DFT results

At the WC level, the cesium palladium fluoride CsPd₂F₅ (C2/m) shows a density of states within about 0.4 eV of the Fermi level of 0.547 states/eV per atom.

According to N12, a neutral Co vacancy in a sheet of CoPtSe4 (36-atom cell) has a density of states within about 0.4 eV of the Fermi level of 0.473 states/eV per atom.

According to mBEEF, the Ga(Al) defect in Pt-Al compound Pt₃Al (Pm3̄m) (1 in 8) has a density of states within about 0.4 eV of the Fermi level of 0.552 states/eV per atom.

At the DFT (PBEsol) level, the Ce(Nb) defect in copper niobium oxide Cu₃Nb₂O₈ (P1̄) (1 in 4) (remark: not the ground state) shows a density of states within about 0.4 eV of the Fermi level of 0.320 states/eV per atom and a largest spin moment on one atom of 0.522 μB.

According to DFT (PBEsol), the Al(Si) defect (next to 9 Si, 4 Ti and 1 W) in titanium tungsten silicide Ti₃WSi₈ (C222) (1 in 16) has a density of states within about 0.4 eV of the Fermi level of 0.314 states/eV per atom.

According to r2SCAN+SOC, the neutral V(Sn) defect in Ca-Au-Sn compound Ca₅Au₂Sn (Fmmm) (32-atom cell) has a density of states within about 0.4 eV of the Fermi level of 0.634 states/eV per atom.

According to r2SCAN meta-GGA, the neutral Vac(Zr) defect in Hf-Zr-V-Bi compound Hf₃Zr₃VBi₂ (P31m) (27-atom cell) (remark: doubtful: the average over energy may be far from the value at the Fermi level itself, and can even change the other way) has a density of states within about 0.4 eV of the Fermi level of 0.763 states/eV per atom.

According to r2SCAN meta-GGA, the Sr-Ca-Al compound Sr₃CaAl₈ (P3m1) has a density of states within about 0.4 eV of the Fermi level of 0.451 states/eV per atom.